First-principles data

Ga$_2$BaO$_4$ (P6$_3$, No. 173) by Boltzmann equation in r2SCAN → mean relative phonon linewidth at 300 K (r2SCAN) 9.4 %